{"compound": "HfTiInN", "space_group": "P-3m1", "system": "neutral Ti-on-In antisite, 32-atom cell", "method": "GGA-PBEsol", "electronic DOS in a window of about ±0.4 eV centered on the Fermi energy [states/eV per atom]": 0.530}
{"compound": "Zr4N3", "space_group": "P-1", "system": "Ti substituting for Zr (5-fold site), 1 in 16", "method": "GGA-PBEsol", "substitution energy E_sub [eV]": 0.35}
{"compound": "LuAlSi", "space_group": "Cmcm", "system": "neutral Lu-on-Al antisite, 36-atom cell", "method": "r2SCAN meta-GGA", "electronic DOS in a window of about ±0.4 eV centered on the Fermi energy [states/eV per atom]": 0.314}
{"compound": "Zn2SiO4", "space_group": "I-42d, #122", "system": "sodium at the silicon position, 1 in 6", "method": "GGA-PBEsol", "total magnetic moment per cell [μ_B]": 3, "max. atomic spin moment m_s [μ_B]": 0.496}
{"compound": "Sn2PdMg2", "space_group": "I41/amd, #141", "system": "(001) surface plane, 4.9 Å film", "method": "r2SCAN meta-GGA", "remark": "doubtful", "electronic DOS in a window of about ±0.2 eV centered on the Fermi energy [states/eV per atom]": 0.525}
{"compound": "Bi3Mg4Rb4As", "space_group": "I4mm, #107", "method": "SCAN+rVV10", "remark": "doubtful: it includes the strain energy of another functional's geometry", "formation energy [eV atom⁻¹]": -0.61}
{"compound": "MnFeHfSi2", "space_group": "I-4m2", "system": "(100) surface, 7.4 Å film", "method": "HSE06 hybrid DFT", "electronic DOS in a window of about ±0.2 eV centered on the Fermi energy [states/eV per atom]": 0.367, "spin polarisation of the electronic states near the Fermi level [%]": -15.39, "max. atomic spin moment m_s [μ_B]": 3.717}
{"compound": "GaCuGe", "space_group": "F-43m, #216", "system": "(110) surface plane, 8.2 Å film", "method": "r2SCAN meta-GGA", "surface energy σ [J m-2]": 0.79}
{"compound": "TiNbCo6", "space_group": "Fm-3m", "system": "V substituting for Ti, 1 in 4", "method": "r²SCAN-L", "remark": "doubtful: it includes the strain energy of another functional's geometry", "substitution energy E_sub [eV]": 0.40}
{"compound": "Cd2MgSe3", "space_group": "P-3m1, #164", "system": "(10-10) surface plane, 3.4 Å film", "method": "GGA-PBEsol", "surface energy σ [J m-2]": 0.46}
{"compound": "Cu2Ni3Co", "system": "(0001)-cut slab, about 12 Å thick, with Pt for the outermost Ni", "method": "GGA-PBEsol", "magnetic moment per atom [μB per atom]": 0.43}
{"compound": "AgCs3F4", "space_group": "Immm, #71", "system": "(100) surface plane, 8.1 Å film", "method": "WC", "ionization potential [eV]": 2.96}
{"compound": "In4Bi", "space_group": "C2/m", "system": "(010) surface, 9.4 Å film", "method": "r2SCAN meta-GGA", "work function φ [eV]": 3.99}
{"compound": "ZnCd2SeTe2", "space_group": "I-4m2, #119", "system": "(100) surface plane, 6.6 Å film", "method": "r2SCAN meta-GGA", "ionization potential [eV]": 5.48}
{"compound": "InFe2Hf3", "space_group": "P4/mmm, #123", "system": "neutral indium vacancy, 24-atom cell", "method": "GGA-PBEsol", "average displacement of first-nearest-neighbor atoms away from the defect site [Å]": -0.009, "max. displacement of host atoms [Å]": 0.057}
{"compound": "AlCoIr2", "space_group": "P3m1, #156", "method": "HSE06 hybrid DFT", "remark": "doubtful: it includes the strain energy of another functional's geometry", "formation energy [eV atom⁻¹]": -0.19}
{"compound": "Pt2Ag6Mn", "space_group": "Immm, #71", "method": "GGA-PBEsol", "electronic DOS in a window of about ±0.4 eV centered on the Fermi energy [states/eV per atom]": 0.308, "spin polarisation of the electronic states near the Fermi level [%]": -4.84, "max. atomic spin moment m_s [μ_B]": 3.984, "excess enthalpy over a mechanical mixture of I4/mmm MnPt8 and I4/mmm MnAg8 [meV/atom]": 5.767}
{"compound": "CdKSbCl6", "space_group": "P312, #149", "system": "neutral hydrogen in an interstitial position, 27-atom cell", "method": "r2SCAN meta-GGA", "total magnetic moment per cell [μ_B]": 1, "max. atomic spin moment m_s [μ_B]": 0.423}
{"compound": "Nb2Ta4HfC7", "space_group": "C2/m, #12", "system": "neutral nitrogen in an interstitial position, 28-atom cell, from the pure elements", "method": "r²SCAN+D3(BJ)-ATM", "E_form [eV]": 3.65}
{"compound": "CaLa3Se4", "space_group": "Pm-3m", "system": "neutral Ca vacancy, 32-atom cell, from the pure elements", "method": "HSE06 hybrid DFT", "remark": "doubtful: it includes the strain energy of another functional's geometry", "E_form [eV]": 1.09}
{"compound": "In2Mg2Ca2Ba", "space_group": "R-3m, #166", "system": "(11-20) surface plane, 12.7 Å film", "method": "HSE06 hybrid DFT", "calculated bandgap [eV]": 0.00}
{"compound": "Fe7Si", "space_group": "I4/mmm, #139", "system": "(100) surface plane, 5.9 Å film", "method": "GGA-PBEsol", "magnetic moment per atom [μB per atom]": 1.99}
{"compound": "MoTa2ZrSi2", "space_group": "Fmm2, #42", "method": "r2SCAN meta-GGA", "electronic DOS in a window of about ±0.4 eV centered on the Fermi energy [states/eV per atom]": 0.639}
{"compound": "delta′-Ti2N", "method": "GGA-PBEsol", "electronic DOS in a window of about ±0.4 eV centered on the Fermi energy [states/eV per atom]": 0.465}
{"compound": "In4SbTe3", "space_group": "I4/mmm, #139", "system": "(100) surface plane, 12.3 Å film", "method": "r²SCAN+SOC", "work function φ [eV]": 4.48}
{"compound": "Ru4Zn2SnGe", "space_group": "P4/mmm", "system": "neutral Zn-on-Ge antisite, 32-atom cell, from the pure elements", "method": "HSE06 hybrid DFT", "remark": "doubtful: it includes the strain energy of another functional's geometry", "E_form [eV]": 1.84}
{"compound": "GaIn3ScN5", "space_group": "Imm2, #44", "system": "(100) surface plane, 3.4 Å film", "method": "GGA-PBEsol", "remark": "doubtful: the cells may differ in a second way, such as a distortion that only some of them made, so their differences needn't come from the stated change", "calculated bandgap [eV]": 1.03}
{"compound": "Al3Ru2", "space_group": "I4/mmm, #139", "system": "manganese at the aluminum position (next to 6 Al and 8 Ru), 1 in 15", "method": "HSE06 hybrid DFT", "substitution energy E_sub [eV]": 1.45}
{"compound": "VHf5C2N4", "space_group": "P3m1, #156", "method": "r2SCAN meta-GGA", "a-axis lattice constant [Å]": 3.189, "lattice parameter c [Å]": 15.51}
{"compound": "Ga3InN3As", "space_group": "Cm, #8", "system": "(010) surface plane, 5.2 Å film", "method": "optB88-vdW", "remark": "doubtful: it includes the strain energy of another functional's geometry", "surface energy σ [J m-2]": 0.80}
{"compound": "reidite (ZrSiO4)", "space_group": "I41/a, #88", "system": "indium at the silicon position, 1 in 10", "method": "r²SCAN+D3(BJ)", "total magnetic moment per cell [μ_B]": 1, "max. atomic spin moment m_s [μ_B]": 0.081}
{"compound": "TiAl7", "space_group": "Fm-3m", "system": "neutral Ti vacancy, 32-atom cell", "method": "r2SCAN meta-GGA", "electronic DOS in a window of about ±0.4 eV centered on the Fermi energy [states/eV per atom]": 0.475}